DFT results

r2SCAN run on Ni2La3Si3 in #63 finished: average net Bader charge per La atom = 1.33 e, average net Bader charge per Ni atom = -0.84 e, average net Bader charge per Si atom = -0.77 e
r2SCAN run on Nb2AgO6 in #14 finished: number of 4d electrons per silver atom in filled states = 9.4, occupied Ag 4d band centre relative to the VBM = -2.92 eV, number of 4d electrons per niobium atom in filled states = 2.5, occupied Nb 4d band centre relative to the VBM = -4.23 eV, number of 2p electrons per oxygen atom in filled states = 4.9, occupied O 2p band centre relative to the VBM = -2.96 eV
r²SCAN shifted to the HSE06 gap run on Nb2Ti2EuNa3O12 in #1 finished: refractive index at 589 nm in a direction 27° from the b axis = 2.11, c-axis refractive index at 589 nm = 2.15, n(589 nm) at 27° from the a axis = 2.18
r²SCAN+rVV10 run on C21H18O7 in P1 finished: second-order elastic constant C11 = 15.6 GPa, second-order elastic constant C12 = 7.4 GPa, second-order elastic constant C13 = 7.8 GPa, second-order elastic constant C22 = 18.8 GPa, second-order elastic constant C23 = 10.0 GPa, second-order elastic constant C33 = 35.4 GPa
r2SCAN run on Zn8Rh2Ni in #71 finished: average net Bader charge per Ni atom = -0.34 e, average net Bader charge per Rh atom = -0.79 e, average net Bader charge per Zn atom = 0.24 e
r2SCAN run on Pt2Pd4La2B in #139 finished: first-neighbor distance r(Pt–B) = 2.10 angstrom, first-neighbor distance r(Pd–B) = 2.25 angstrom, first-neighbor distance r(La–Pd) = 3.03 angstrom
r2SCAN run on Pb4Cu(SO4)2(OH)6 in P-1 finished: magnetization = 0.035 T
r²SCAN+U run on Rb3K3CoF8 in R-3m finished: magnetization = 0.11 T
r²SCAN+U run on Sr2ZrVO6 in P-1 finished: volume per atom = 12.7 A^3/atom
r2SCAN run on Sn4PtY in #63 finished: optical dielectric constant (real part, 633 nm) = -6.7, imaginary permittivity ε″ at 633 nm = 29
r2SCAN run on YPd2Ga3 in Cmcm finished: ωp = 4.09 eV, rms Fermi velocity ⟨v_F²⟩^(1/2) = 4.70 ×10⁵ m/s, λ × ρ0 = 15.4 ×10⁻¹⁶ Ω m², ħω_p,min = 3.63 eV, maximum plasma frequency = 4.65 eV, ρλ product along the best axis = 12.5 ×10⁻¹⁶ Ω m²
r2SCAN run on Ir2AlO6 in #150 finished: max. atomic-sphere spin moment ms = 0.46 μB